{"compound": "magnesium-substituted zincblende GaN with a cation-site dopant fraction of 12.5% balanced by vacancies at 4.17% of the nitrogen positions", "system": "stress-free, one quasi-random Ga42Mg6N46 cell", "method": "LDA", "remark": "the same calculation in HSE06 missed its lab check", "computed bandgap energy (counting any defect levels) [eV]": 0.8}
{"compound": "TiO2 in the rutile structure with Ti partially replaced by Er and Ta (1 and 1, respectively, in 8 formula units)", "system": "lowest arrangement found, stress-free, space group Cm", "method": "HSE06 on r²SCAN+rVV10 geometries", "remark": "not checked against measurements; 4f levels left out", "computed bandgap energy [eV]": 3.6}
{"compound": "polar orthorhombic (Pca21) ZrO2 with Al on 6.25% of the cation sites, compensating vacancies on 1.56% of the O sites and uncompensated vacancies on 3.12% of the O sites", "system": "stress-free, one quasi-random Zr30Al2O61 cell", "method": "HSE06", "remark": "not checked against measurements", "computed bandgap energy (counting any defect levels) [eV]": 1.7}
{"compound": "tetragonal (P42/nmc) HfO2 with Sr on 3.12% of the cation sites and compensating vacancies on 1.56% of the O sites", "system": "clamped to the polar phase's (111) plane at +1% biaxial strain, in its own lowest orientation, one quasi-random Hf31SrO63 cell", "method": "PBEsol", "remark": "not checked against measurements; the tetragonal cell is distorted, and is tetragonal only on average", "computed bandgap energy (counting any defect levels) [eV]": 4.2}